Computed values

compound & system & theory & remark & segregation energy ΔE$_{seg}$ from a bulk Ir substitutional site (negative if bound) [eV] \\
\hline
Si solute atom in the Σ9 (221)/[1-10] symmetric tilt GB of face-centred cubic Ir & solute on the Ir site 3.7 Å away from the interface plane, boundary area of 0.89 nm² per solute atom & r2SCAN & this method missed its lab check & -0.14 \\